DFT results

Al2BaO4 [P6322], biaxially strained by +2.4% in the (0001) plane by optPBE-vdW (remark: doubtful) => harmonic average of the effective mass of holes over crystal directions 2.718 mₑ
Zr2HfS3Se3 [Cm], biaxially strained by -0.8% in the (001) plane by HLE16 => harmonic average of the effective mass of holes over crystal directions 0.394 mₑ